At the r2SCAN+D3(BJ) level, CaSnF6 (P312) shows a lowest zone-centre optic mode frequency (negative when imaginary) of 81.10 cm^-1, an average electronic part of the relative permittivity of 2.054, a n∞ (orientational average) of 1.433 and a birefringence n∥ − n⊥ relative to the optic axis of 0.020.
According to DFT-r2SCAN, La2Zr2O5Se2 (I4/mmm) (at 6 GPa) has a volume of 18 Å³ per atom.